First-principles data

We ran HSE06 on InV2 (space group I4/mmm) ((001)-plane biaxial strain: -3%, cell clamped out of plane) and found that its mean density of states in a window of roughly ±0.2 eV centred on EF is 0.407 states/eV per atom, its mean carrier speed at the Fermi energy is 5.731 10⁵ m/s, its energy difference ΔE with respect to the unstrained lattice is 36.91 meV atom⁻¹ and its mean biaxial stress (tension positive) is -13.44 GPa. We ran PBEsol on Pd2TaP2 (space group P-3m1) (at the lattice parameters of ZrPd2P2) and found that its mean density of states in a window of roughly ±0.2 eV centred on EF is 0.521 states/eV per atom, its isotropically averaged Drude plasma energy is 4.814 eV, its Drude plasma frequency for light polarized in the basal plane is 4.634 eV, its ħω_p,c is 5.155 eV, its ρ × λ (directional average) is 11.91 10⁻¹⁶ Ω m² and its (ρλ)_ab is 12.55 10⁻¹⁶ Ω m². We ran LDA on InPt2Hf (space group P4/mmm) and found that its mean density of states in a window of roughly ±0.2 eV centred on EF is 0.461 states/eV per atom and its mean carrier speed at the Fermi energy is 5.233 10⁵ m/s. We ran WC on PbHf2C (space group P6_3/mmc) (+1.5% (0001) biaxial strain) and found that its mean density of states in a window of roughly ±0.2 eV centred on EF is 0.391 states/eV per atom. When AlB2-type NbB2 (space group P6/mmm) is calculated with r²SCAN, the mean density of states in a window of roughly ±0.2 eV centred on EF is 0.339 states/eV per atom and the mean carrier speed at the Fermi energy is 8.417 10⁵ m/s. We ran r²SCAN on NiCoZrSi2 (space group I-4m2) ([001] axis strained uniaxially by +1%) and found that its mean density of states in a window of roughly ±0.2 eV centred on EF is 0.400 states/eV per atom, its spin polarisation in the vicinity of the Fermi level is 7.10 %, its highest spin moment of any atom is 0.969 μB, its energy difference ΔE with respect to the unstrained lattice is 0.987 meV atom⁻¹ and its applied uniaxial stress (σ > 0 for tension) is 2.203 GPa. We ran HSE06 on ZrHfRu2 (space group Fm-3m) and found that its mean density of states in a window of roughly ±0.2 eV centred on EF is 0.158 states/eV per atom and its mean carrier speed at the Fermi energy is 4.102 10⁵ m/s. We ran LAK on Pt2CuAl (space group P4/mmm) and found that its mean density of states in a window of roughly ±0.2 eV centred on EF is 0.190 states/eV per atom and its mean carrier speed at the Fermi energy is 6.165 10⁵ m/s.